Simulation summary

Cu2B2S3Se (C2, monoclinic), S-site P (P_S) (site 2 of 2), site fraction 1/12 | HSE06 | theoretical maximum bandgap in the neighbourhood of the Fermi energy: 1.531 eV | theoretical energy gap between occupied and unoccupied states: 0.776 eV | total magnetic moment per cell: 1 μ_B | highest spin moment of any atom: 0.189 μ_B
α-NbO2 | r2SCAN+D3(BJ)-ATM | theoretical maximum bandgap in the neighbourhood of the Fermi energy: 0.704 eV | theoretical energy gap between occupied and unoccupied states: 0.704 eV; vs experimental value: band gap 0.88 eV